DFT results

When Ag on Hf's site in monoclinic HfO2 (P21/c) (charge 0, spin 1/2, about C1 symmetry, nucleus: Hf with 7 O at 2.07 to 2.16 Å, 2.07 Å from the atom with the most spin) is calculated with r²SCAN on HSE06 geometries (remark: the isotropic part lacks core polarization), the isotropic ¹⁷⁷Hf hyperfine coupling a is -23.6 MHz and the axial ¹⁷⁷Hf hyperfine coupling b (A∥ = a + 2b) is 0.67 MHz.
We ran HSE06 on substitutional fluorine on the oxygen site next to substitutional yttrium on the zirconium site in HfZrO4 (Pc) (polar orthorhombic phase, Hf and Zr in alternate (001) planes, charge +1, spin 1/2, on the O site with 1 Hf and 2 Zr at a mean 2.11 Å, about C1 symmetry, nucleus: Hf with 7 O at 2.09 to 2.24 Å, 2.12 Å from the atom with the most spin) (remark: a lower, rearranged state exists; the isotropic part lacks core polarization) and found that its isotropic ¹⁷⁷Hf hyperfine coupling a is -18.8 MHz and its axial ¹⁷⁷Hf hyperfine coupling b (A∥ = a + 2b) is -0.63 MHz.
When substitutional aluminum on the silicon site next to substitutional hafnium on the silicon site in low quartz (SiO2) (charge 0, spin 1/2, about C1 symmetry, nucleus: Hf with 4 O at 1.90 to 2.01 Å, part of the defect, 2.01 Å from the atom with the most spin) is calculated with PBEsol on HSE06 geometries (remark: HSE06, which gave the structure, may spread the hole too far; the isotropic part lacks core polarization), the isotropic ¹⁷⁷Hf hyperfine coupling a is -17.9 MHz and the axial ¹⁷⁷Hf hyperfine coupling b (A∥ = a + 2b) is 5.28 MHz.
We ran PBEsol on HSE06 geometries on antisite silicon on the hafnium sublattice next to a hafnium-site vacancy in hafnon (HfSiO4) (charge -1, spin 1/2, about C1 symmetry, nucleus: Hf with 8 O at 1.98 to 2.36 Å, 2.36 Å from the atom with the most spin) (remark: the isotropic part lacks core polarization) and found that its isotropic ¹⁷⁷Hf hyperfine coupling a is -9.94 MHz and its axial ¹⁷⁷Hf hyperfine coupling b (A∥ = a + 2b) is -0.42 MHz.